Cr3Ru on amorphous ZrO2 / DFT (r2SCAN) (remark: a learned potential made the glass; this method failed a lab check: effective work function on HfO₂) / effective workfunction Φ_eff 4.21 eV
hafnium oxide/PtZr interface / DFT (r2SCAN) (remark: a learned potential made the glass; this method failed a lab check: effective work function on HfO₂) / effective workfunction Φ_eff 3.65 eV
alumina/scandium interface / DFT (r2SCAN) (remark: a learned potential made the glass; this method failed a lab check: effective work function on HfO₂) / effective workfunction Φ_eff 3.47 eV
silica/Nb₃Mg interface / DFT (r2SCAN) (remark: a learned potential made the glass) / effective workfunction Φ_eff 3.33 eV / separated-electrode WF 3.37 eV / rigid work of separation 1.58 J/m²
alumina/AlLu interface / DFT (r2SCAN) (remark: a learned potential made the glass; this method failed a lab check: effective work function on HfO₂) / effective workfunction Φ_eff 3.54 eV
Pd3Pt on amorphous Al2O3 / DFT (r2SCAN) (remark: a learned potential made the glass; this method failed a lab check: effective work function on HfO₂) / effective workfunction Φ_eff 5.12 eV
silica/OsTi interface / DFT (r2SCAN) (remark: a learned potential made the glass) / effective workfunction Φ_eff 3.84 eV / separated-electrode WF 3.41 eV / rigid work of separation 2.34 J/m²
zirconia/thallium interface / DFT (r2SCAN) (remark: a learned potential made the glass; this method failed a lab check: effective work function on HfO₂) / effective workfunction Φ_eff 3.83 eV
hafnium silicate/InW interface / DFT (r2SCAN) (remark: a learned potential made the glass; this method failed a lab check: effective work function on HfO₂) / effective workfunction Φ_eff 4.29 eV
hafnium oxide/CuZn interface / DFT (r2SCAN) (remark: a learned potential made the glass; this method failed a lab check: effective work function on HfO₂) / effective workfunction Φ_eff 3.89 eV
AlHf on amorphous Al2O3 / DFT (r2SCAN) (remark: a learned potential made the glass; this method failed a lab check: effective work function on HfO₂) / effective workfunction Φ_eff 3.75 eV
alumina/tantalum interface / DFT (r2SCAN) (remark: a learned potential made the glass; this method failed a lab check: effective work function on HfO₂) / effective workfunction Φ_eff 3.81 eV
Mo3Mn on amorphous Al2O3 / DFT (r2SCAN) (remark: a learned potential made the glass; this method failed a lab check: effective work function on HfO₂) / effective workfunction Φ_eff 3.87 eV
zirconia/Au₃Tc interface / DFT (r2SCAN) (remark: a learned potential made the glass; this method failed a lab check: effective work function on HfO₂) / effective workfunction Φ_eff 4.70 eV
zirconia/MoRh interface / DFT (r2SCAN) (remark: a learned potential made the glass; this method failed a lab check: effective work function on HfO₂) / effective workfunction Φ_eff 4.25 eV
W3Zr on amorphous Al2O3 / DFT (r2SCAN) (remark: a learned potential made the glass; this method failed a lab check: effective work function on HfO₂) / effective workfunction Φ_eff 3.87 eV